Computed values

Q: What does DFT (PBEsol) give for a (101)-oriented surface of tetragonal Mn₅ZnGa₄ [P4/mmm] (7.9 Å thick film)?
A: The magnetic moment is 1.37 μB per atom.

Task: estimate the DFT (r2SCAN) result for the (10-10) surface of Ti3IrCo2 [P-3m1] (3.7 Å film) (remark: doubtful).
Answer: magnetic moment 0.02 μB per atom

Task: estimate the DFT (PBEsol) result for a (10-10)-oriented slab of FePt₂ (around 13 angstroms thick, outermost iron swapped out for manganese).
Answer: magnetic moment 1.37 μB per atom

Task: estimate the DFT-LDA result for a (010)-oriented surface of orthorhombic Pt₆Ni₅Si [Cmmm] (17.3 Å thick film).
Answer: magnetic moment 0.31 μB per atom

Task: estimate the DFT (r2SCAN) result for a (100)-oriented surface of tetragonal Rh₃Ni [I4/mmm] (3.7 Å thick film) (remark: doubtful).
Answer: magnetic moment 1.21 μB per atom

Q: What does DFT (r2SCAN) give for tetragonal CaCo₄In₆ [I-42m]?
A: The magnetic moment is 0.52 μB per atom.

Task: estimate the DFT (PBEsol) result for a (100)-oriented surface of tetragonal SrCo₂Ga₂ [I4/mmm] (4.1 Å thick film).
Answer: magnetic moment 0.36 μB per atom

Task: estimate the rVV10 result for an isolated sheet of monoclinic HfZrV₂S₈ [C2/m] (2 monolayers).
Answer: magnetic moment 0.17 μB per atom

Q: What does hybrid DFT (HSE06) give for tetragonal SrCaCoMoO₆ [I-4]?
A: The magnetic moment is 0.30 μB per atom.

Q: What does DFT (r2SCAN) give for Ti3Au4 [I4/mmm]?
A: The magnetic moment is 0.08 μB per atom.

Task: estimate the DFT (PBEsol) result for monoclinic Fe₂Ga [P2₁/m] (remark: doubtful: it relaxed to a cell whose proportions differ from the given one's by over 8%).
Answer: magnetic moment 1.43 μB per atom

Q: What does DFT (PBEsol) give for a (100) film of Co3PtNi2 (about 11 Å thick (on the ordered crystal's own axes), with Pd for the outermost Ni)?
A: The magnetic moment is 1.13 μB per atom.